We ran r2SCAN+U shifted to the HSE06 gap on tetragonal InMnLiCl$_6$ in P4$_2$nm and found that its direct-transition absorption onset at α = 1 × 10⁴ cm⁻¹ is 4.20 eV, its calculated energy difference ΔE (absorption onset minus band gap) is 0.20 eV, its direct-transition absorption onset at α = 10 × 10⁴ cm⁻¹ is 4.88 eV, its direct absorption coefficient at 589 nm is 0.00 per μm and its limiting efficiency of a 0.5-micrometre-thick solar cell based on the direct absorption spectrum is 0.0 %.
We ran r2SCAN shifted to the HSE06 gap on monoclinic TiMg$_2$O$_4$ in C2 and found that its direct-transition absorption onset at α = 1 × 10⁴ cm⁻¹ is 5.11 eV, its calculated energy difference ΔE (absorption onset minus band gap) is 0.03 eV, its direct-transition absorption onset at α = 10 × 10⁴ cm⁻¹ is 5.42 eV, its direct absorption coefficient at 589 nm is 0.00 per μm and its limiting efficiency of a 0.5-micrometre-thick solar cell based on the direct absorption spectrum is 0.0 %.
We ran r2SCAN+rVV10 shifted to the HSE06 gap on monoclinic C$_{12}$H$_{12}$N$_2$O$_2$ in P2$_1$/c and found that its direct-transition absorption onset at α = 1 × 10⁴ cm⁻¹ is 4.84 eV, its calculated energy difference ΔE (absorption onset minus band gap) is 0.12 eV, its direct-transition absorption onset at α = 10 × 10⁴ cm⁻¹ is 5.11 eV, its direct absorption coefficient at 589 nm is 0.00 per μm and its limiting efficiency of a 0.5-micrometre-thick solar cell based on the direct absorption spectrum is 0.0 %.
When trigonal GaLiSiF$_6$ in P312 is calculated with r2SCAN shifted to the HSE06 gap, the direct-transition absorption onset at α = 1 × 10⁴ cm⁻¹ is 6.08 eV, the calculated energy difference ΔE (absorption onset minus band gap) is 0.21 eV, the direct-transition absorption onset at α = 10 × 10⁴ cm⁻¹ is 6.09 eV, the direct absorption coefficient at 589 nm is 0.00 per μm and the limiting efficiency of a 0.5-micrometre-thick solar cell based on the direct absorption spectrum is 0.0 %.
When C10H13BrN2O4 in P21 is calculated with r2SCAN+rVV10 shifted to the HSE06 gap, the direct-transition absorption onset at α = 1 × 10⁴ cm⁻¹ is 3.33 eV, the calculated energy difference ΔE (absorption onset minus band gap) is 0.21 eV, the direct-transition absorption onset at α = 10 × 10⁴ cm⁻¹ is 4.04 eV, the direct absorption coefficient at 589 nm is 0.00 per μm and the limiting efficiency of a 0.5-micrometre-thick solar cell based on the direct absorption spectrum is 2.1 %.
We ran r2SCAN+rVV10 shifted to the HSE06 gap on triclinic C$_{18}$H$_{18}$BNO in P$\bar{1}$ and found that its direct-transition absorption onset at α = 1 × 10⁴ cm⁻¹ is 3.59 eV, its calculated energy difference ΔE (absorption onset minus band gap) is 0.01 eV, its direct-transition absorption onset at α = 10 × 10⁴ cm⁻¹ is 4.59 eV, its direct absorption coefficient at 589 nm is 0.00 per μm and its limiting efficiency of a 0.5-micrometre-thick solar cell based on the direct absorption spectrum is 0.9 %.
We ran r2SCAN shifted to the HSE06 gap on monoclinic ordered Mg$_{0.5}$Cd$_{0.5}$S in Cm and found that its direct-transition absorption onset at α = 1 × 10⁴ cm⁻¹ is 3.19 eV, its calculated energy difference ΔE (absorption onset minus band gap) is 0.07 eV, its direct-transition absorption onset at α = 10 × 10⁴ cm⁻¹ is 4.12 eV, its direct absorption coefficient at 589 nm is 0.00 per μm and its limiting efficiency of a 0.5-micrometre-thick solar cell based on the direct absorption spectrum is 2.9 %.
When monoclinic CrCsH$_2$F$_6$ in C2/c is calculated with r2SCAN+U+rVV10 shifted to the HSE06 gap, the direct-transition absorption onset at α = 1 × 10⁴ cm⁻¹ is 5.62 eV, the calculated energy difference ΔE (absorption onset minus band gap) is 0.33 eV, the direct-transition absorption onset at α = 10 × 10⁴ cm⁻¹ is 8.42 eV, the direct absorption coefficient at 589 nm is 0.00 per μm and the limiting efficiency of a 0.5-micrometre-thick solar cell based on the direct absorption spectrum is 0.0 %.
When monoclinic RhAg$_3$F$_6$ in P2$_1$/c is calculated with r2SCAN shifted to the HSE06 gap, the direct-transition absorption onset at α = 1 × 10⁴ cm⁻¹ is 3.89 eV, the calculated energy difference ΔE (absorption onset minus band gap) is 0.87 eV, the direct-transition absorption onset at α = 10 × 10⁴ cm⁻¹ is 4.37 eV, the direct absorption coefficient at 589 nm is 0.00 per μm and the limiting efficiency of a 0.5-micrometre-thick solar cell based on the direct absorption spectrum is 0.5 %.
When monoclinic PuCd$_2$K$_3$O$_6$ in C2/m is calculated with r2SCAN shifted to the HSE06 gap, the direct-transition absorption onset at α = 1 × 10⁴ cm⁻¹ is 3.74 eV, the calculated energy difference ΔE (absorption onset minus band gap) is 0.82 eV, the direct-transition absorption onset at α = 10 × 10⁴ cm⁻¹ is 5.59 eV, the direct absorption coefficient at 589 nm is 0.00 per μm and the limiting efficiency of a 0.5-micrometre-thick solar cell based on the direct absorption spectrum is 1.1 %.
We ran r2SCAN shifted to the HSE06 gap on CdGeO3 in C2/c and found that its direct-transition absorption onset at α = 1 × 10⁴ cm⁻¹ is 3.75 eV, its calculated energy difference ΔE (absorption onset minus band gap) is 0.48 eV, its direct-transition absorption onset at α = 10 × 10⁴ cm⁻¹ is 4.79 eV, its direct absorption coefficient at 589 nm is 0.00 per μm and its limiting efficiency of a 0.5-micrometre-thick solar cell based on the direct absorption spectrum is 0.4 %.
When monoclinic Pb$_2$KBr$_5$ is calculated with r2SCAN shifted to the HSE06 gap + spin-orbit coupling, the direct-transition absorption onset at α = 1 × 10⁴ cm⁻¹ is 3.31 eV, the calculated energy difference ΔE (absorption onset minus band gap) is 0.06 eV, the direct-transition absorption onset at α = 10 × 10⁴ cm⁻¹ is 3.47 eV, the direct absorption coefficient at 589 nm is 0.00 per μm and the limiting efficiency of a 0.5-micrometre-thick solar cell based on the direct absorption spectrum is 2.1 %.
When orthorhombic ScOF in Fddd is calculated with r2SCAN shifted to the HSE06 gap, the direct-transition absorption onset at α = 1 × 10⁴ cm⁻¹ is 6.76 eV, the calculated energy difference ΔE (absorption onset minus band gap) is 0.10 eV, the direct-transition absorption onset at α = 10 × 10⁴ cm⁻¹ is 6.97 eV, the direct absorption coefficient at 589 nm is 0.00 per μm and the limiting efficiency of a 0.5-micrometre-thick solar cell based on the direct absorption spectrum is 0.0 %.
When monoclinic K$_6$AtCl$_5$ in C2/m is calculated with r2SCAN+rVV10 shifted to the HSE06 gap, the direct-transition absorption onset at α = 1 × 10⁴ cm⁻¹ is 5.24 eV, the calculated energy difference ΔE (absorption onset minus band gap) is 0.09 eV, the direct-transition absorption onset at α = 10 × 10⁴ cm⁻¹ is 6.47 eV, the direct absorption coefficient at 589 nm is 0.00 per μm and the limiting efficiency of a 0.5-micrometre-thick solar cell based on the direct absorption spectrum is 0.0 %.
When monoclinic TlLuC$_2$O$_6$ in C2/c is calculated with r2SCAN shifted to the HSE06 gap, the direct-transition absorption onset at α = 1 × 10⁴ cm⁻¹ is 6.02 eV, the calculated energy difference ΔE (absorption onset minus band gap) is 0.23 eV, the direct-transition absorption onset at α = 10 × 10⁴ cm⁻¹ is 6.16 eV, the direct absorption coefficient at 589 nm is 0.00 per μm and the limiting efficiency of a 0.5-micrometre-thick solar cell based on the direct absorption spectrum is 0.0 %.
When rhombohedral FeSb$_3$P$_6$O$_{24}$ in R3 is calculated with r2SCAN+U shifted to the HSE06 gap, the direct-transition absorption onset at α = 1 × 10⁴ cm⁻¹ is 4.78 eV, the calculated energy difference ΔE (absorption onset minus band gap) is 0.18 eV, the direct-transition absorption onset at α = 10 × 10⁴ cm⁻¹ is 4.98 eV, the direct absorption coefficient at 589 nm is 0.00 per μm and the limiting efficiency of a 0.5-micrometre-thick solar cell based on the direct absorption spectrum is 0.0 %.
We ran r2SCAN+rVV10 shifted to the HSE06 gap on monoclinic C$_3$H$_3$BrN$_2$ in P2$_1$/c and found that its direct-transition absorption onset at α = 1 × 10⁴ cm⁻¹ is 5.29 eV, its calculated energy difference ΔE (absorption onset minus band gap) is 0.08 eV, its direct-transition absorption onset at α = 10 × 10⁴ cm⁻¹ is 5.41 eV, its direct absorption coefficient at 589 nm is 0.00 per μm and its limiting efficiency of a 0.5-micrometre-thick solar cell based on the direct absorption spectrum is 0.0 %.
When monoclinic W$_2$YLiO$_8$ in P2/c is calculated with r2SCAN shifted to the HSE06 gap, the direct-transition absorption onset at α = 1 × 10⁴ cm⁻¹ is 5.28 eV, the calculated energy difference ΔE (absorption onset minus band gap) is 0.16 eV, the direct-transition absorption onset at α = 10 × 10⁴ cm⁻¹ is 5.36 eV, the direct absorption coefficient at 589 nm is 0.00 per μm and the limiting efficiency of a 0.5-micrometre-thick solar cell based on the direct absorption spectrum is 0.0 %.
When rhombohedral TaRbCl$_6$ in R$\bar{3}$m is calculated with r2SCAN+rVV10 shifted to the HSE06 gap, the direct-transition absorption onset at α = 1 × 10⁴ cm⁻¹ is 3.91 eV, the calculated energy difference ΔE (absorption onset minus band gap) is 0.34 eV, the direct-transition absorption onset at α = 10 × 10⁴ cm⁻¹ is 4.22 eV, the direct absorption coefficient at 589 nm is 0.00 per μm and the limiting efficiency of a 0.5-micrometre-thick solar cell based on the direct absorption spectrum is 0.1 %.
We ran r2SCAN+rVV10 shifted to the HSE06 gap on orthorhombic MgAgCsS$_2$ in Cmme and found that its direct-transition absorption onset at α = 1 × 10⁴ cm⁻¹ is 3.50 eV, its calculated energy difference ΔE (absorption onset minus band gap) is 0.24 eV, its direct-transition absorption onset at α = 10 × 10⁴ cm⁻¹ is 4.32 eV, its direct absorption coefficient at 589 nm is 0.00 per μm and its limiting efficiency of a 0.5-micrometre-thick solar cell based on the direct absorption spectrum is 1.5 %.
We ran r2SCAN+rVV10 shifted to the HSE06 gap on tetragonal CuCa$_2$O$_2$Br$_2$ in I4/mmm and found that its direct-transition absorption onset at α = 1 × 10⁴ cm⁻¹ is 3.55 eV, its calculated energy difference ΔE (absorption onset minus band gap) is 0.53 eV, its direct-transition absorption onset at α = 10 × 10⁴ cm⁻¹ is 3.65 eV, its direct absorption coefficient at 589 nm is 0.00 per μm and its limiting efficiency of a 0.5-micrometre-thick solar cell based on the direct absorption spectrum is 0.9 %.
When tetragonal MnCs$_3$H$_5$ in I4/mcm is calculated with r2SCAN shifted to the HSE06 gap, the direct-transition absorption onset at α = 1 × 10⁴ cm⁻¹ is 3.85 eV, the calculated energy difference ΔE (absorption onset minus band gap) is 0.42 eV, the direct-transition absorption onset at α = 10 × 10⁴ cm⁻¹ is 4.01 eV, the direct absorption coefficient at 589 nm is 0.00 per μm and the limiting efficiency of a 0.5-micrometre-thick solar cell based on the direct absorption spectrum is 0.6 %.
We ran r2SCAN shifted to the HSE06 gap on monoclinic LaCN$_2$Cl in P2$_1$/m and found that its direct-transition absorption onset at α = 1 × 10⁴ cm⁻¹ is 5.06 eV, its calculated energy difference ΔE (absorption onset minus band gap) is 0.39 eV, its direct-transition absorption onset at α = 10 × 10⁴ cm⁻¹ is 5.07 eV, its direct absorption coefficient at 589 nm is 0.00 per μm and its limiting efficiency of a 0.5-micrometre-thick solar cell based on the direct absorption spectrum is 0.0 %.
We ran r2SCAN shifted to the HSE06 gap on orthorhombic CdLi$_2$SiS$_4$ in Pmn2$_1$ and found that its direct-transition absorption onset at α = 1 × 10⁴ cm⁻¹ is 4.17 eV, its calculated energy difference ΔE (absorption onset minus band gap) is 0.31 eV, its direct-transition absorption onset at α = 10 × 10⁴ cm⁻¹ is 4.73 eV, its direct absorption coefficient at 589 nm is 0.00 per μm and its limiting efficiency of a 0.5-micrometre-thick solar cell based on the direct absorption spectrum is 0.0 %.
When TaCuLi2Se4 in No. 111 is calculated with r2SCAN+rVV10 shifted to the HSE06 gap, the direct-transition absorption onset at α = 1 × 10⁴ cm⁻¹ is 3.20 eV, the calculated energy difference ΔE (absorption onset minus band gap) is 0.43 eV, the direct-transition absorption onset at α = 10 × 10⁴ cm⁻¹ is 3.64 eV, the direct absorption coefficient at 589 nm is 0.00 per μm and the limiting efficiency of a 0.5-micrometre-thick solar cell based on the direct absorption spectrum is 2.3 %.
We ran r2SCAN+rVV10 shifted to the HSE06 gap on monoclinic C$_6$H$_6$O$_5$S in P2$_1$/c and found that its direct-transition absorption onset at α = 1 × 10⁴ cm⁻¹ is 3.98 eV, its calculated energy difference ΔE (absorption onset minus band gap) is 0.10 eV, its direct-transition absorption onset at α = 10 × 10⁴ cm⁻¹ is 4.14 eV, its direct absorption coefficient at 589 nm is 0.00 per μm and its limiting efficiency of a 0.5-micrometre-thick solar cell based on the direct absorption spectrum is 0.0 %.
When tetragonal K$_3$SeF$_7$ in P4/mbm is calculated with r2SCAN shifted to the HSE06 gap, the direct-transition absorption onset at α = 1 × 10⁴ cm⁻¹ is 5.81 eV, the calculated energy difference ΔE (absorption onset minus band gap) is 0.23 eV, the direct-transition absorption onset at α = 10 × 10⁴ cm⁻¹ is 5.82 eV, the direct absorption coefficient at 589 nm is 0.00 per μm and the limiting efficiency of a 0.5-micrometre-thick solar cell based on the direct absorption spectrum is 0.0 %.
We ran r2SCAN+rVV10 shifted to the HSE06 gap on monoclinic C$_{16}$H$_{12}$CoN$_6$S$_2$ in C2/c and found that its direct-transition absorption onset at α = 1 × 10⁴ cm⁻¹ is 3.74 eV, its calculated energy difference ΔE (absorption onset minus band gap) is 0.41 eV, its direct-transition absorption onset at α = 10 × 10⁴ cm⁻¹ is 4.24 eV, its direct absorption coefficient at 589 nm is 0.00 per μm and its limiting efficiency of a 0.5-micrometre-thick solar cell based on the direct absorption spectrum is 0.3 %.
When Sr2UAmO6 in P21/c is calculated with r2SCAN+U shifted to the HSE06 gap, the direct-transition absorption onset at α = 1 × 10⁴ cm⁻¹ is 3.02 eV, the calculated energy difference ΔE (absorption onset minus band gap) is 0.13 eV, the direct-transition absorption onset at α = 10 × 10⁴ cm⁻¹ is 3.11 eV, the direct absorption coefficient at 589 nm is 0.00 per μm and the limiting efficiency of a 0.5-micrometre-thick solar cell based on the direct absorption spectrum is 3.0 %.
When monoclinic C$_2$H$_6$Br$_2$SSe in P2$_1$/c is calculated with r2SCAN+rVV10 shifted to the HSE06 gap, the direct-transition absorption onset at α = 1 × 10⁴ cm⁻¹ is 3.37 eV, the calculated energy difference ΔE (absorption onset minus band gap) is 0.07 eV, the direct-transition absorption onset at α = 10 × 10⁴ cm⁻¹ is 3.63 eV, the direct absorption coefficient at 589 nm is 0.00 per μm and the limiting efficiency of a 0.5-micrometre-thick solar cell based on the direct absorption spectrum is 1.9 %.
We ran r2SCAN+U+rVV10 shifted to the HSE06 gap on monoclinic V$_2$OF$_7$ in Cm and found that its direct-transition absorption onset at α = 1 × 10⁴ cm⁻¹ is 3.59 eV, its calculated energy difference ΔE (absorption onset minus band gap) is 0.11 eV, its direct-transition absorption onset at α = 10 × 10⁴ cm⁻¹ is 6.53 eV, its direct absorption coefficient at 589 nm is 0.00 per μm and its limiting efficiency of a 0.5-micrometre-thick solar cell based on the direct absorption spectrum is 0.3 %.
We ran r2SCAN+rVV10 shifted to the HSE06 gap on triclinic C$_{22}$H$_{36}$CuN$_6$O$_{12}$ in P$\bar{1}$ and found that its direct-transition absorption onset at α = 1 × 10⁴ cm⁻¹ is 4.79 eV, its calculated energy difference ΔE (absorption onset minus band gap) is 1.00 eV, its direct-transition absorption onset at α = 10 × 10⁴ cm⁻¹ is 5.52 eV, its direct absorption coefficient at 589 nm is 0.00 per μm and its limiting efficiency of a 0.5-micrometre-thick solar cell based on the direct absorption spectrum is 0.0 %.